First-principles data

- HgGa2Se2 in C2/m, no. 12: r²SCAN average high-frequency dielectric constant 6.860, directionally averaged long-wavelength refractive index 2.619
- TiTa2Ru5Al2 in P4/mmm, no. 123: r2SCAN+SOC atomic volume 14.6 A^3/atom
- Mo4Cu in I4/m, no. 87: r2SCAN+SOC E_form 0.24 eV per atom
- Hg4Se3S in Amm2, -3% uniaxial strain along [010]: r²SCAN (remark: without LO-TO splitting) maximum zone-center phonon frequency (no LO-TO splitting) 233 1/cm
- V3AgCu in I4mm: r²SCAN ρ_calc 7.887 g cm⁻³, average nearest-neighbor distance ⟨dNN⟩ 2.566 Å, lattice parameter along the a axis 3.042 Å, c lattice constant 14.75 Å, avg. NN distance at the Ag site (14 neighbors) 2.841 Å
- AlGaO2Cl2 in Pmm2, no. 25: r2SCAN+rVV10 calculated VBM–CBM gap 5.01 eV
- Sc2CdO4 in R3m, on the lattice of Sc2ZnO4: HSE06 calculated minimum direct energy gap 4.030 eV
- BaSrC4 in P-1, no. 2: PBEsol E_form 0.10 eV per atom